DFT results

| formula | symmetry | system | theory | net magnetic moment [μB per atom] |
|---|---|---|---|---|
| PtCo₄Ge | P6̄m2 | - | TPSS | 1.00 |
| VPtS4 | P2/m | at 1 GPa | HSE | 0.18 |